Computed values

- Ba4LuYGa2O10 (P-1, No. 2): r2SCAN bulk modulus K 84 GPa
- KNbO2F2 (Pbcm): r²SCANh cell volume per atom 15.5 A^3/atom
- CrTi3(PO4)6 (11-20) surface (R3, No. 146), spin-restricted: r2SCAN (remark: may be polar) γ_surf 1.06 J/m2
- ordered Hf0.5Ti0.5TaRe2 (P4/mmm, No. 123): Meep, on r²SCAN wire-grid polarizer extinction ratio at 365 nm 52.4 dB, transmission of the wire grid at 365 nm 58 %
- Ni2PdSb (I4/mmm, No. 139): r2SCAN cell volume per atom 13.9 A^3/atom
- alpha-tin monotelluride: HSE06 valence-band Nv*K* at the HSE06 level 4.2, mh* in the lightest direction (HSE06) 0.05 mₑ, maximum effective mass of holes over all directions with the HSE06 hybrid functional 0.09 mₑ, minimum vertical separation between the two highest valence bands near the VBM (HSE06) 1.70 eV, assured valence-band Fermi surface complexity factor Nv*K* from HSE06 3.9, assured hole DOS mass mdh calculated with the HSE06 hybrid functional 0.17 mₑ
- Sc3MgZr4CrTc15 (P3m1): r2SCAN site magnetic moment (max.) 2.30 μ_B, μ_0M_s 0.05 T, modulus of the electron spin polarization P(EF) 4 %, FM stabilisation energy against the most favourable competing order 8.4 meV per magnetic atom
- NiGeO3 (R-3): r²SCAN+U magnetic moment 0.00 Bohr magnetons per atom